{"compound": "Pb5Ge2Si5", "space_group": "Pmm2", "method": "PET-MAD-S 1.6 (machine-learned potential)", "Voigt–Reuss–Hill shear modulus [GPa]": 21.70, "Young's modulus (Voigt–Reuss–Hill average) [GPa]": 57.22, "Voigt-Reuss-Hill Poisson ratio ν_VRH": 0.319, "longitudinal wave velocity of the polycrystalline aggregate [km/s]": 3.581, "transverse elastic wave velocity in the polycrystal [km/s]": 1.848, "θD from elastic constants [K]": 201.0}
{"compound": "zinc-blende ZnS", "system": "(001) in-plane biaxial strain of +1.2%", "method": "PBE", "ε(0)": 9.5, "expt.": "unstrained ZnS (cubic (-43m), F-43m): static permittivity 8.37"}
{"compound": "GaAlAsSb", "space_group": "P3m1", "system": "+1% biaxial strain in the (0001) plane", "method": "PBEsol", "E_strained − E_unstrained [meV per atom]": 2.093, "mean biaxial stress (tension positive) [GPa]": 1.359}
{"compound": "tin diselenide (SnSe2)", "system": "2D form", "method": "PBE", "E_vac − E_CBM [eV]": 5.25}